DFT results

(110)-oriented silicon in which every top surface atom carries one H atom, etch step (*Si)(*SiH)2Si(OH) + H2O(g) + NH3(g) → (*Si)(*SiH)Si(OH)2 + *SiH2 + NH3(g) (H2O breaking the Si-Si chain bond, with NH3 as the proton's relay), in-plane cell area of 1.25 nm²
functional: r2SCAN+rVV10
lower bound on the imaginary frequency of the transition state: 776 cm^-1

amorphous SiO2 with a surface OH concentration of 4.1 × 10¹⁴ cm⁻², etch step (*O)2SiF2 + NH3(g) → (*O)SiF2(NH2) + *OH (NH3 breaking the Si-O back bond; once the site has reacted with 1 HF), Si site with initial bond lengths Si-F 1.57, 1.58 Å and Si-O 1.59, 1.61 Å, breaking the 1.59 Å bond, 1.45 nm² cell
functional: r2SCAN+rVV10
remark: one patch of a glass that a learned potential made; one site of one small amorphous model; other bonds change too; the saddle covers only part of the step; the surface is metastable, as it has a lower form; so low a frequency is only rough
lower bound on the imaginary frequency of the transition state: 177 cm^-1

Si0.5Ge0.5(100)-(2×1), with one H on each dimer atom, etch step (*Si)2(*SiH)Ge(OH) + H2O(g) → (*Si)2Ge(OH)2 + *SiH2 (H2O breaking the Ge-Si dimer bond), at the Ge that starts bonded to O at 1.81, Si at 2.40, Si at 2.42 and Si at 2.46 Å, whose 2.46 Å bond breaks, 1.22 nm² cell
functional: r2SCAN+rVV10
remark: one random arrangement of the alloy; so low a frequency is only rough
lower bound on the imaginary frequency of the transition state: 163 cm^-1